{"formula": "MnPtH6", "sg": "R-3", "xc": "r2SCAN", "enthalpy of formation [eV atom⁻¹]": -0.03}
{"formula": "ordered Sc3Al0.5Ga0.5N", "sg": "No. 225", "xc": "r2SCAN", "enthalpy of formation [eV atom⁻¹]": -1.27}
{"formula": "Cs3P", "sg": "No. 191", "xc": "r2SCAN+D3(BJ)", "remark": "doubtful: it includes the strain energy of another functional's geometry", "enthalpy of formation [eV atom⁻¹]": -0.21}
{"formula": "Sn5S2Se3", "sg": "Immm", "xc": "rev-vdW-DF2", "remark": "doubtful: it includes the strain energy of another functional's geometry", "enthalpy of formation [eV atom⁻¹]": -0.49}
{"formula": "ordered HgS0.25Se0.25Te0.5", "sg": "No. 121", "xc": "LDA+SOC", "remark": "doubtful: it includes the strain energy of another functional's geometry", "enthalpy of formation [eV atom⁻¹]": -0.16}
{"formula": "ordered InBr2I0.5Cl0.5", "sg": "No. 8", "xc": "rVV10", "enthalpy of formation [eV atom⁻¹]": -1.08}
{"formula": "NiPtW2", "sg": "No. 25", "xc": "HSE06", "enthalpy of formation [eV atom⁻¹]": -0.04}
{"formula": "CuGeIrS4", "sg": "No. 74", "xc": "r2SCAN", "enthalpy of formation [eV atom⁻¹]": -0.55}
{"formula": "LiNaO3Sn", "sg": "No. 5", "xc": "MS0", "remark": "doubtful: it includes the strain energy of another functional's geometry", "enthalpy of formation [eV atom⁻¹]": -1.86}
{"formula": "B4NbTa2Zr", "sg": "No. 25", "xc": "PET-MAD-S 1.6 (machine-learned potential)", "enthalpy of formation [eV atom⁻¹]": -0.85}
{"formula": "Ta5V", "sg": "No. 164", "xc": "SevenNet-0 (machine-learned potential)", "enthalpy of formation [eV atom⁻¹]": 0.03}
{"formula": "NaO6Pb2Ru", "sg": "No. 146", "xc": "HSE06", "remark": "doubtful: it relaxed to a cell whose proportions differ from the given one's by over 8%", "enthalpy of formation [eV atom⁻¹]": -1.04}